Calculations on the gas-phase protolysis Ni(dmap)2 + N2H4 → Ni(NH2NH)(dmap) + Hdmap (Hdmap: 1-dimethylamino-2-propanol, dmap: 1-dimethylamino-2-propoxide) with ωB97X-D3(BJ) (ωB97X-V for some structures) yield an entropy of reaction at 298 K and 1 bar of 43.7 J/(mol K) and a zero-point energy difference (products minus reactants) of -3.4 kJ mol⁻¹. With ωB97X-D3(BJ), we obtain for the gas-phase silylation In(CH3)3 + Si2Cl6 → In(SiCl3)(CH3)2 + SiCl3CH3 an entropy of reaction at 298 K and 1 bar of 1.1 J/(mol K) and a zero-point energy difference (products minus reactants) of 4.6 kJ mol⁻¹. With ωB97X-D3(BJ), we obtain for the gas-phase EtCp protonolysis (EtCp)Rh(CO)2 + CH₃SH → Rh(CH₃S)(CO)₂ + EtCpH (EtCpH: 1-ethylcyclopentadiene) an entropy of reaction at 298 K and 1 bar of 9.7 J/(mol K) and a zero-point energy difference (products minus reactants) of 3.1 kJ mol⁻¹. Calculations on the exchange reaction Ta(CH₃)₃I₂(g) + Al(CH₃)₃(g) → Ta(CH₃)₄I(g) + Al(CH₃)₂I(g) with ωB97X-D3(BJ) yield an entropy of reaction at 298 K and 1 bar of 22.9 J/(mol K) and a zero-point energy difference (products minus reactants) of -0.1 kJ mol⁻¹.